First-principles data

single Ag atom adsorbed at an A-type, square-microfaceted step of Pt(111) by transition-state theory on r2SCAN+rVV10 with PBEsol's prefactor (remark: this method missed its lab check on barriers; the slab's magnetism may be an artefact) => rate per path of hopping on the terrace (25 °C) 1.1e+10 s⁻¹, rate per path of hopping on the terrace (100 °C) 3e+10 s⁻¹
a single Bi adatom at a close-packed step of Nb(110) by transition-state theory on r2SCAN+rVV10 with PBEsol's prefactor (remark: this method missed its lab check on barriers; the program warned about an electronic state; the slab's magnetism may be an artefact) => rate per path of hopping on the terrace (25 °C) 5.9e+07 s⁻¹, rate per path of hopping on the terrace (100 °C) 4.3e+08 s⁻¹, rate per path of hopping on the terrace (250 °C) 4.1e+09 s⁻¹, rate per path of hopping on the terrace (400 °C) 1.4e+10 s⁻¹
adsorbed Rh monomer at a type-B step (triangular microfacet) on Au(111) by transition-state theory on PBEsol with r2SCAN+rVV10's prefactor (remark: the same calculation in r2SCAN+rVV10 missed its lab check on barriers; the adatom is metastable, as it's lower once it enters or rearranges the surface; functionals disagree on its spin) => rate per path of hopping on the terrace (25 °C) 8.8e+09 s⁻¹, rate per path of hopping on the terrace (100 °C) 2.6e+10 s⁻¹, rate per path of hopping on the terrace (250 °C) 9e+10 s⁻¹
a single Al adatom at an A step (with a square microfacet) of Zn(0001) by transition-state theory on RPBE with r2SCAN+rVV10's prefactor (remark: the same calculation in r2SCAN+rVV10 missed its lab check on barriers; the adatom is metastable, as it's lower once it enters or rearranges the surface; only a scale, as the barrier is under 3 kT) => rate per path of hopping on the terrace (25 °C) 2.3e+12 s⁻¹, rate per path of hopping on the terrace (100 °C) 2.4e+12 s⁻¹, rate per path of hopping on the terrace (250 °C) 2.4e+12 s⁻¹, rate per path of hopping on the terrace (400 °C) 2.5e+12 s⁻¹